At the optB88-vdW//rev-vdW-DF2 level, the HCOOH* + O* → HCOO* + OH* step on the (10-11) surface of Ru (remark: the same calculation in rev-vdW-DF2 missed its lab check) shows an activation barrier from reactants adsorbed at infinite separation of 0.11 eV.
At the r2SCAN+rVV10//rev-vdW-DF2 level, the MoF5* + Al* → MoF4* + AlF* step on the (110) surface of Mo (remark: the same calculation in rev-vdW-DF2 missed its lab check; only an estimate, as no saddle converged) shows an activation barrier from reactants adsorbed at infinite separation of 0.53 eV.
According to optB88-vdW//rev-vdW-DF2, the elementary step cyclo[C(C)CHCHCHCH]* + O* -> cyclo[C(C)CCHCHCH]* + OH* on the Rh(211) surface (remark: the same calculation in rev-vdW-DF2 missed its lab check) has an activation barrier from reactants adsorbed at infinite separation of 1.47 eV.
According to RPBE//rev-vdW-DF2, the reaction N2H4* + F* → NH2NH* + HF* on Ir(111) precovered with 11.6 F per nm² (1.03 nm² of surface per periodic cell) (remark: a lower minimum lies just before the saddle) has an activation barrier from reactants adsorbed at infinite separation of 0.70 eV.